{"formula": "Pd", "sg": "Fm-3m", "case": "S trapped at a vacancy", "xc": "r2SCAN+rVV10 on rescaled r2SCAN geometries", "remark": "not checked against measurements; run without spin, though r2SCAN would give the crystal moments", "log10 of the vacancy concentration per host atom required to trap 50% of the S at 100 °C": -22.1, "log10 of the vacancy concentration per host atom required to trap 50% of the S at 400 °C": -13.1, "log10 of the vacancy concentration per host atom required to trap 50% of the S at 800 °C": -8.9}
{"formula": "IrAl", "sg": "Pm-3m, cubic", "case": "sulfur trapped by the aluminum vacancy", "xc": "r²SCAN", "remark": "not checked against measurements; the real crystal is probably full of vacancies, unlike this ideal one; the small cell strains the interstitial, raising its energy", "log10 of the vacancy concentration per host atom required to trap 50% of the S at 100 °C": -45.9, "log10 of the vacancy concentration per host atom required to trap 50% of the S at 400 °C": -25.9, "log10 of the vacancy concentration per host atom required to trap 50% of the S at 800 °C": -16.7}
{"formula": "copper", "sg": "Fm-3m, cubic", "case": "S bound to a monovacancy", "xc": "r²SCAN", "remark": "not checked against measurements", "log10 of the vacancy concentration per host atom required to trap 50% of the S at 100 °C": -44.0, "log10 of the vacancy concentration per host atom required to trap 50% of the S at 400 °C": -24.9, "log10 of the vacancy concentration per host atom required to trap 50% of the S at 800 °C": -16.0}